First-principles data

compound	symmetry	case	method	remark	result	experiment
CoMnGe	#62	-	PBEsol+DMFT	-	highest long-lived on-site d-electron moment in the paramagnetic (PM) phase 3.256 μB; maximum equal-time d-shell moment 3.468 μB	-
AgAuCa4N2	#38	(010)-oriented surface, thickness t = 8.8 Å	DFT (LDA)	-	workfunction 2.5 eV	-
Ca3Pd2As4	C2/m	(001) surface, 16.1 Å film	hybrid DFT (HSE06)	-	calculated Eg 0.0 eV	-
Ga2AlLi3O6	#12	Li-site Pb (site 2 of 2), sublattice concentration 1/12	TASK	-	calculated widest DOS gap near the Fermi level EF 4.793 eV; calculated energy gap between occupied and unoccupied states 0.000 eV	-
TiMgF6	#225	Mg-site Au, sublattice concentration 1/8	DFT (PBEsol)	-	M_tot per cell 1 μB; largest local magnetic moment (spin contribution) 0.612 μB	-
WZr2Si2	#127	neutral vacant W site, 30-atom host supercell	HISS	-	electronic DOS in a window of about ±0.4 eV centered on the Fermi energy 0.281 states/eV per atom	-
CdCu2SiSe2Te2	#42	-	MACE-MPA-0 (machine-learned potential)	-	formation energy per atom -0.3 eV per atom	-
ScSiSe3	-	Si-site Tl in a sheet, sublattice concentration 1/8	DFT (r2SCAN)	-	IP 6.0 eV	-
PtTe	#166	Pt-site Be, sublattice concentration 1/14	r2SCAN+rVV10	-	unit-cell parameter a 3.956 angstrom; cell parameter along the c axis 20.14 angstrom; mean dopant-site bond length (CN = 6) 2.557 angstrom; relative change in mean atomic volume -0.821 %	-
BaTeSe2	#15	(001)-oriented surface, thickness t = 10.8 Å	DFT (r2SCAN)	-	conduction band minimum below the vacuum level 3.9 eV	-
GeSi5	R3	neutral Ge vacancy (site 1 of 2), 48-atom cell, Si-rich	DFT (r2SCAN)	-	formation enthalpy 4.0 eV	-
8H-SiC	-	Si-site Pd (site 1 of 4), 12.5% Pd doping	TASK	doubtful	M_tot per cell 0.423 μB; largest local magnetic moment (spin contribution) 0.124 μB	-
Ti2NbSb	P4/mmm	-	DFT (PBEsol)	-	wavenumber of the lowest-lying optical phonon at the Brillouin zone centre (negative if imaginary) 141.7 cm⁻¹	-
Co4NiCu	R3	neutral C interstitial, 24-atom cell, from the pure elements	SevenNet-l3i5 (machine-learned potential)	-	formation enthalpy 0.9 eV	-
W2Pt3Pd	Pmm2	-	mBEEF	-	calculated Eg 0.0 eV	-
Mo2AsS2	#2	neutral S on the As site, 30-atom host supercell	BEEF-vdW	-	electronic DOS in a window of about ±0.4 eV centered on the Fermi energy 0.344 states/eV per atom	-
LaSF	#187	(11-20)-oriented surface, thickness t = 12.3 Å	DFT (PBEsol)	-	IP 5.1 eV	-
CdAuKS2	#13	-	DFT (r2SCAN)	-	volume per atom 26 Å3/atom	-
Ge5S2Se2Te	Cm	-	HISS+SOC	-	calculated Eg 0.5 eV	-
tetragonal GaAgS2	-	Ga-site Mo, sublattice concentration 1/10	GW (G0W0@r2SCAN)	doubtful	calculated widest DOS gap near the Fermi level EF 1.153 eV	undoped GaAgS2 (chalcopyrite, I-42d): band gap 2.64 eV (298 K, direct)
HfSc3O	#8	-	DFT (r2SCAN)	-	average nearest-neighbor distance for hafnium atoms 2.666 angstrom	-
HfSiC2	#115	Si-site Ga, sublattice concentration 1/8	hybrid DFT (HSE06)	-	calculated widest DOS gap near the Fermi level EF 0.582 eV; calculated energy gap between occupied and unoccupied states 0.000 eV	-
In2NiDy	#63	(001)-oriented surface, thickness t = 3.7 Å	DFT (PBEsol)	-	mean distance to the closest neighbouring atom 2.683 angstrom; vertical distance between the film's topmost and bottommost nuclei 2.930 angstrom; minimum atomic pair distance r_min 2.664 angstrom	-
Co2Ir2Ru	#166	-	SevenNet-0 (machine-learned potential)	-	VRH shear modulus G 62.01 GPa; E_Hill 173.1 GPa; C11 391.4 GPa; C12 237.3 GPa; C13 197.2 GPa; C33 446.5 GPa	-
Cs2PdH2	I4/mmm	Rb substituting for Cs, 1 in 10	hybrid DFT (HSE06)	-	energy of substitution 0.0 eV	-
Ni5Pt	#123	(110)-oriented surface, thickness t = 7.3 Å	optPBE-vdW	-	electronic DOS in a window of about ±0.2 eV centered on the Fermi energy 1.738 states/eV per atom; spin polarisation in the vicinity of the Fermi level -73.10 %; largest local magnetic moment (spin contribution) 0.693 μB	-
Pd2Mg4Ca	#136	-	DFT (PBEsol)	-	electronic DOS in a window of about ±0.4 eV centered on the Fermi energy 0.427 states/eV per atom	-
Mo5Ti2Ta	#69	-	MACE-MPA-0 (machine-learned potential)	-	volume per atom 16 Å3/atom	-
In4CuPd2	#166	neutral vacant In site (6-fold site), 28-atom host supercell	r2SCAN+SOC	-	electronic DOS in a window of about ±0.4 eV centered on the Fermi energy 0.437 states/eV per atom	-
InGa5Al2As8	C2	-	DFT (PBEsol)	-	volume per atom 23 Å3/atom	-
ordered Cd0.8Hg0.2S0.6Te0.4	#8	neutral vacant Te site (site 1 of 2), 30-atom host supercell	hybrid DFT (HSE06)	-	calculated widest DOS gap near the Fermi level EF 0.262 eV; calculated energy gap between occupied and unoccupied states 0.262 eV	-
CoO8Cl2	#148	-	DFT (LDA)	-	net magnetization 0.3 μB per atom	-